Simulation summary

| formula | space group | system | experiment | method | remark | result |
|---|---|---|---|---|---|---|
| zinc-blende aluminium arsenide | - | +6.75% shear deformation between [110] and [001] | unstrained AlAs (zincblende, F-43m): smallest direct gap 3.14 eV (300 K, transmission) | PBEsol | - | calculated smallest direct gap 1.477 eV |
| La2NiMnS6 | Fm-3m | - | - | LDA | doubtful: it includes the strain energy of another functional's geometry | formation energy -1.3 eV per atom |
| TiSiC<sub>2</sub> | P6<sub>3</sub>mc, no. 186 | (11-20) plane strained biaxially by -1.6% | - | SCAN | - | volume 11 Å³ per atom |
| FeSbTe<sub>4</sub> | P2/m, no. 10 | +3.6% shear deformation between [010] and [001] | - | PBE | - | density of states within about 0.2 eV of the Fermi level 0.568 states/eV per atom |
| WMnB<sub>8</sub> | P2/m, no. 10 | - | - | PBEsol | - | volume 8 Å³ per atom |
| hafnium titanate | Pc, no. 7 | - | HfTiO4 (orthorhombic, Pbcn): optical gap 3.42 eV (film, annealed, indirect allowed transition, XPS Hf:Ti 0.38:0.62, optical absorption) | GW (G₀W₀@PBE) | - | calculated band gap 4.7 eV |
| nickel monosilicide | Pmmn, no. 59 | ε_[001] = -1.5%, uniaxial | - | MS2 | - | density of states within about 0.2 eV of the Fermi level 0.256 states/eV per atom; mean Fermi velocity 6.026 10⁵ m/s; energy relative to the unstrained cell 3.267 meV/atom; uniaxial stress, positive in tension -6.459 GPa |
| CoCu | Pmm2, no. 25 | (001) plane strained biaxially by -1.5% | - | PBEsol | - | longest distance from Cu to its first shell of neighbours 2.601 Å; strain normal to the (001) plane 1.382 % |
| AsSbSeTe2 | R3m | - | - | PBE+D3(BJ) | - | formation energy -0.1 eV per atom |
| CdSnSe<sub>2</sub> | P4mm, no. 99 | - | - | LDA | - | volume 25 Å³ per atom |
| hexagonal LaCl3 | P63/m | - | formation enthalpy -263.6 kcal/mol, or -2.858 eV/atom (298 K) | rev-vdW-DF2 | doubtful: it includes the strain energy of another functional's geometry | formation energy -2.7 eV per atom |
| ScCo2Ge2 | Pbcm | - | - | PBE | - | largest spin moment on one atom 0.000 μB |
| Hf<sub>3</sub>GeO<sub>8</sub> | P2/m, no. 10 | - | - | LAK | doubtful: it includes the strain energy of another functional's geometry | formation energy -3.4 eV per atom |
| Pt<sub>5</sub>NiSi<sub>3</sub> | Amm2, no. 38 | - | - | MACE-MPA-0 (machine-learned potential) | - | volume 14 Å³ per atom |
| CaPbTi2O6 | Pmm2 | - | - | PBEsol | doubtful | mean electron effective mass 0.81 electron masses |
| Mg2SnSiN4 | I-4 | +3% biaxial strain in the (100) plane, other dimensions held | - | LDA | - | calculated smallest direct gap 2.221 eV |